DFT results

According to RPBE//rev-vdW-DF2, the reaction HCOOH* → HCO* + OH* on Mo(110) precovered with 2.3 acac per nm² (1.75 nm² cell, acac: acetylacetonate) (remark: not checked against measurements; the layer rearranges into a higher form than its reference, and a lower one may exist; the layer rearranges into a lower form than its reference; the layer has a lower arrangement that the search missed) has a reaction energy at infinite separation of the adsorbed species of -1.39 eV.
According to RPBE//r2SCAN+rVV10, the reaction NH2* → NH* + H* (ligand's decomposition on a metal; following NH3 → NH2* + H) on clean (110) surface of W (A = 1.13 nm² per surface cell) (remark: not checked against measurements) has a reaction energy of -0.80 eV and a reaction energy into the product at the optimal site identified of -0.85 eV.
At the r2SCAN+rVV10//rev-vdW-DF2 level, the reaction Ti(CH3)Cl2* → Ti(CH3)Cl* + Cl* on Si-terminated C49-TiSi2(021) (axes a < c < b) (remark: this method puts whole depositions too far uphill; the surface itself rearranges) shows a reaction energy at infinite separation of the adsorbed species of -0.33 eV.
According to optB88-vdW//rev-vdW-DF2, ZrHBr3* → ZrBr3* + H* over the clean Al-terminated D023-ZrAl3(110) surface (remark: this method puts whole depositions too far uphill) has a reaction energy at infinite separation of the adsorbed species of 0.54 eV.
At the optB88-vdW//rev-vdW-DF2 level, the reaction CCHCHCHC* → CHCHCHC* + C* on Ir(111) precovered with 3.9 N per nm² (1.03 nm² cell) (remark: not checked against measurements) shows a reaction energy at infinite separation of the adsorbed species of 1.37 eV.
At the optB88-vdW//rev-vdW-DF2 level, SiH2Cl2(a) → SiHCl2(a) + H(a) on Si-terminated Mo3Si(110) predosed to a coverage of 7.4 Br atoms/nm² (in-plane cell area 1.35 nm²) (remark: not checked against measurements; an adsorbed state may be short-lived) shows a reaction energy at infinite separation of the adsorbed species of 1.09 eV.
According to rev-vdW-DF2, the Al(acac)I2* → AlI2* + acac* step on the aluminum-terminated Ni2Al3(10-11) surface (acac: acetylacetonate) (remark: this method puts whole depositions too far uphill) has a reaction energy at infinite separation of the adsorbed species of 0.09 eV.
At the PBE0-D3(BJ) on r2SCAN+rVV10 geometries level, the reaction Ga-O + CH3OH → Ga-OCH3 + H-O of one molecule with one Ga-O bond in a-InGaZnO4 (single representative site, bond length 2.01 Å, nearest neighbors 5 O for the attacked Ga and 2 Ga and 2 Zn for the leaving O, whose other bonds lie at 89°, 106° and 126° to the breaking bond) (remark: the same calculation in r2SCAN+rVV10 missed its lab check on reaction energies; a learned potential made the glass; other bonds change too; the search is unsure in glasses with a metal; the molecule falls apart with no barrier; includes a lasting rearrangement of the glass) shows an energy change on reaction, starting from the free gas and the gas-free glass (negative when favoured) of 1.42 eV.
According to rev-vdW-DF2, the reaction Ni(tmeda)Cl2* → Ni(CH3N(CH2)CH2CH2N(CH3)CH3)Cl2* + H* on Al-terminated NiAl(100) (tmeda: tetramethylethylenediamine) (remark: this method puts whole depositions too far uphill) has a reaction energy at infinite separation of the adsorbed species of -0.83 eV.
According to rev-vdW-DF2, the reaction CH* + O* → OH* + C* on Rh(100) (remark: not checked against measurements) has a reaction energy at infinite separation of the adsorbed species of -0.23 eV.
At the optB88-vdW//rev-vdW-DF2 level, the elementary step CH3C(CH2)NC(CH2)NC(CH3)CH3* → CH3C(CH2)NC(CH2)NC(CH2)CH3* + H* on the Al/Cu-terminated η2-CuAl(001) surface, with cell axes ordered b < c < a (remark: not checked against measurements) shows a reaction energy at infinite separation of the adsorbed species of 0.04 eV.
According to r2SCAN+rVV10//rev-vdW-DF2, the reaction SiH2I2* → SiH2I* + I* on Si-terminated CoSi2(111) precovered with 2.7 Me-amd per nm² (1.49 nm² cell, Me-amd: N,N'-dimethylacetamidinate) (remark: not checked against measurements; the layer rearranges into a lower form than its reference; an adsorbed state may be short-lived; the layer has a lower arrangement that the search missed) has a reaction energy at infinite separation of the adsorbed species of -1.67 eV.
At the r2SCAN+rVV10 level, the reaction N-SiHCl2* + NH2 → N-SiHCl(NH2)* + Cl (ligand's substitution by a radical; following N-H* + SiHCl3 → N-SiHCl2* + HCl; the grafted Si is bonded to one NH of the surface) on β-phase Si3N4(0001) with surface group densities of 6.0 nm⁻² (NH2) and 6.0 nm⁻² (NH) (A = 1.50 nm² per surface cell) (remark: not checked against measurements) shows an energy of reaction between isolated reactants and isolated products of 0.23 eV, an E_rxn with the gaseous product still adsorbed, relative to the separated reactants of -1.03 eV and a desorption energy of the gaseous product of 1.26 eV.
According to RPBE//rev-vdW-DF2, the reaction Hf(cyclo[CCHCHCHCH])(NH)* → Hf(NH)* + cyclo[CCHCHCHCH]* on Hf/N-terminated HfN(100) (remark: this method puts whole depositions too far uphill) has a reaction energy at infinite separation of the adsorbed species of 1.71 eV.
At the PBE0-D3(BJ) on r2SCAN+rVV10 geometries level, the reaction Si-F + H2S → Si-SH + HF of one molecule with one Si-F bond in amorphous silicon oxyfluoride (SiOF) whose F atomic fraction is 7% (represented by Si36F8O68) (at one 1.58 Å bond picked for a low transition state and for a low product, with the attacked Si bonded to 1 F and 3 O, and the leaving F to 1 Si) (remark: the same calculation in r2SCAN+rVV10 missed its lab check on reaction energies; the glass is a bond-switching model) shows a reaction energy ΔE (from the isolated molecule and bare glass, byproduct released as gas, negative if favorable) of 0.63 eV.
At the r2SCAN+rVV10//rev-vdW-DF2 level, the reaction TaCp(CO)4* → Ta(cyclo[CCHCHCHCH])(CO)4* + H* on N-terminated ε-TaN(10-11) (remark: this method puts whole depositions too far uphill; an adsorbate's ring lies on the surface, and has nearly left its metal) shows a reaction energy at infinite separation of the adsorbed species of -1.47 eV.
According to optB88-vdW//rev-vdW-DF2, the formation of MoBr2* and N* from MoNBr2* on the Mo/N-terminated β-Mo2N(001) slab (remark: this method puts whole depositions too far uphill) has a reaction energy at infinite separation of the adsorbed species of -0.11 eV.
According to RPBE//rev-vdW-DF2, the reaction Cu(P(CH3)3)(acac)* → Cu(P(CH3)3)* + acac* on Al/Cu-terminated θ-CuAl2(101) (acac: acetylacetonate) (remark: this method puts whole depositions too far uphill) has a reaction energy at infinite separation of the adsorbed species of -1.22 eV.
At the RPBE//r2SCAN+rVV10 level, the etch step (*Ge)3GeH + H(g) → (*Ge)2GeH2 + *Ge• (H• breaking the Ge-Ge back bond) on hydrogen-terminated germanium (111) with one Ge-H bond per top-layer atom (simulation cell of 1.25 nm²) (remark: not checked against measurements) shows a product energy minus the sum of the isolated reactant energies of -0.76 eV.
According to rev-vdW-DF2, the reaction Ir(C2H4)* → Ir* + C2H4* on Al/Ir-terminated IrAl(110) precovered with 5.9 AlCl per nm² (1.02 nm² cell) (remark: this method puts whole depositions too far uphill; an adsorbed state may be short-lived) has a reaction energy at infinite separation of the adsorbed species of 0.48 eV.
At the PBE0-D3(BJ) on r2SCAN+rVV10 geometries level, the reaction Ti-O + HBr → Ti-Br + H-O of one molecule with one Ti-O bond in a-TiO2 (scission of a representative 1.77 Å bond, with 6 O around the attacked titanium and 2 Ti subtending 155° at the leaving oxygen) (remark: the same calculation in r2SCAN+rVV10 missed its lab check on reaction energies; a learned potential made the glass; other bonds change too; the search is unsure in glasses with a metal; the molecule splits at another bond first; the attacked bond doesn't fully break) shows an energy change on reaction, starting from the free gas and the gas-free glass (negative when favoured) of 1.57 eV.
At the rev-vdW-DF2//r2SCAN+rVV10 level, the etch step (*Si)SiH3 + *Si-H → *Si-*Si + SiH4(g) (SiH4 leaving, with a neighbour's H; once the site has reacted with 2 H2) on hydrogen-terminated silicon (110) with one Si-H bond per top-layer atom (simulation cell of 1.25 nm²) (remark: not checked against measurements; may include the relief of strain in an etched pit) shows an energy of reaction to the adsorbed products, before desorption of -0.21 eV.
At the optB88-vdW//rev-vdW-DF2 level, the reaction CH3N(CH2)CH2* → CH2N(CH2)CH2* + H* on Pt(111) (remark: not checked against measurements) shows a reaction energy at infinite separation of the adsorbed species of -0.26 eV.
According to r2SCAN+rVV10, the etch step (*Ge)(*Si)(*SiF)GeF + H(g) → (*Si)(*SiF)GeHF + *Ge• (H• breaking the Ge-Ge back bond) on (2×1) Si0.5Ge0.5(100) with one fluorine atom chemisorbed on each atom of the surface dimers (at a site with one Ge that starts bonded to F at 1.75, Si at 2.40, Si at 2.47 and Ge at 2.43 Å, whose 2.43 Å bond breaks, 1.22 nm² cell) (remark: not checked against measurements; one random arrangement of the alloy) has a product energy minus the sum of the isolated reactant energies of -1.11 eV and a ΔE_r for the best of the sites examined (separated reactants to product) of -1.25 eV.